Calculated properties

At the DD-PBE0 on HSE06 geometries level, Mn on a lattice site (MnSi) in silicon (Si) (charge -1, spin 2, about Cs symmetry, nucleus: Si with 4 Si at 2.33 to 2.36 Å, 3.87 Å from the atom with the most spin, mean of 2 alike) (remark: may be spin-contaminated; the isotropic part lacks core polarization) shows a ²⁹Si isotropic hf coupling (Axx + Ayy + Azz)/3 of -4.77 MHz and a ²⁹Si anisotropic HFCC A_aniso (A∥ = A_iso + 2A_aniso) of -0.38 MHz.